## rhombohedral GaAl6P6As in R3m, neutral aluminum vacancy defect (site 3 of 6), relative to the pure elements, supercell of 42 atoms
SevenNet-l3i5 (machine-learned potential) results
formation energy E_f: 3.9 eV

## ZrTaCo4 in F-43m, neutral Co vacancy, 24-atom cell, from the pure elements
MACE-MPA-0 (machine-learned potential) results
formation energy E_f: 2.1 eV

## TaMo2 in I4/mmm, neutral Ta-on-Mo antisite, 27-atom cell, Ta-rich
hybrid DFT (HSE06) results
remark: doubtful: it includes the strain energy of another functional's geometry
formation energy E_f: -0.2 eV

## LaRuIn in P31m, neutral In-on-Ru antisite (next to 6 In and 3 La), 27-atom cell, from the pure elements
r²SCAN+SOC results
formation energy E_f: -0.4 eV

## tetragonal Ti8PdNi3 in P4/mmm, neutral palladium-on-titanium antisite (site 2 of 4), relative to the pure elements, supercell of 48 atoms
DFT (PBEsol) results
formation energy E_f: 0.1 eV

## hexagonal Hf4ZnInC2 in P-6m2, neutral hafnium-on-zinc antisite, relative to the pure elements, supercell of 32 atoms
BEEF-vdW results
remark: doubtful: it includes the strain energy of another functional's geometry
formation energy E_f: 0.6 eV

## monoclinic Au4In2Sb in P21/m, neutral indium interstitial, relative to the pure elements, supercell of 28 atoms
SevenNet-0 (machine-learned potential) results
formation energy E_f: 0.8 eV

## tetragonal FeCo14Ge in P4/mmm, neutral cobalt vacancy defect (site 2 of 5), relative to the pure elements, supercell of 32 atoms
PET-OMat-S (machine-learned potential) results
formation energy E_f: 1.9 eV

## Mg3Y3RhPd2 in P31m, neutral Pd vacancy, 27-atom cell, from the pure elements
hybrid DFT (HSE06) results
remark: doubtful: it includes the strain energy of another functional's geometry
formation energy E_f: 2.6 eV

## orthorhombic Fr2GeP2 in Ibam, neutral phosphorus vacancy defect, relative to the pure elements, supercell of 30 atoms
GAM results
remark: doubtful: it includes the strain energy of another functional's geometry
formation energy E_f: 1.6 eV

## orthorhombic perovskite potassium niobium oxide, neutral oxygen interstitial, relative to the pure elements, supercell of 30 atoms
r²SCAN+rVV10 results
formation energy E_f: 1.6 eV

## triclinic Ag3SbF12 in P-1, neutral fluorine vacancy defect (site 2 of 6), relative to the pure elements, supercell of 32 atoms
DFT (r2SCAN) results
formation energy E_f: 1.9 eV

## tetragonal ordered Hf0.5Ti0.5In0.5Al0.5 in P4mm, neutral titanium-on-hafnium antisite, relative to the pure elements, supercell of 32 atoms
DFT (r2SCAN) results
formation energy E_f: -0.1 eV

## rhombohedral SrBi2Al2O7 in R32, neutral bismuth vacancy defect, relative to the pure elements, supercell of 48 atoms
r²SCAN+D3(BJ) results
formation energy E_f: 7.8 eV

## Pd4NiCuSn2 in Pmmm, neutral Sn vacancy, 32-atom cell, from the pure elements
PET-OMAD-S (machine-learned potential) results
formation energy E_f: 2.6 eV

## tetragonal RuIr2NiAl4 in P4mm, neutral ruthenium-on-iridium antisite (14-fold site), relative to the pure elements, supercell of 32 atoms
TPSS results
remark: doubtful: it includes the strain energy of another functional's geometry
formation energy E_f: 0.2 eV

## cubic YRhZn4 in F-43m, neutral zinc vacancy defect, relative to the pure elements, supercell of 24 atoms
DFT (LDA) results
remark: doubtful: it includes the strain energy of another functional's geometry
formation energy E_f: 1.8 eV

## trigonal Ga2Al4N3P3 in P3m1, neutral copper interstitial, relative to the pure elements, supercell of 48 atoms
PET-OMat-S (machine-learned potential) results
formation energy E_f: 1.6 eV

## tetragonal Ca2Pt3InAl4 in P-4m2, neutral calcium interstitial, relative to the pure elements, supercell of 30 atoms
hybrid DFT (HSE06) results
remark: doubtful: it includes the strain energy of another functional's geometry
formation energy E_f: 2.5 eV

## monoclinic ordered Hg0.375Zn0.625S in Pm, neutral sulfur vacancy defect (site 7 of 8), relative to the pure elements, supercell of 32 atoms
DFT (r2SCAN) results
formation energy E_f: 2.3 eV

## Pt5S4Se3Te3 in P3m1, neutral Te-on-Se antisite (site 1 of 3), 45-atom cell, from the pure elements
HSE06+D3(BJ) results
remark: doubtful: it includes the strain energy of another functional's geometry
formation energy E_f: 0.0 eV

## trigonal Hf3TaS7Se in P3m1, neutral hafnium vacancy defect (site 3 of 3), relative to the pure elements, supercell of 36 atoms
r²SCAN+D3(BJ) results
formation energy E_f: 7.7 eV

## tetragonal ordered SrGa0.5Al3.5 in P-4m2, neutral aluminum-on-gallium antisite, relative to the pure elements, supercell of 40 atoms
DFT (r2SCAN) results
formation energy E_f: 0.2 eV

## orthorhombic Ga7PAs2Sb4 in Imm2, neutral antimony vacancy defect (site 4 of 4), relative to the pure elements, supercell of 28 atoms
MS-B86bl results
remark: doubtful: it includes the strain energy of another functional's geometry
formation energy E_f: 2.4 eV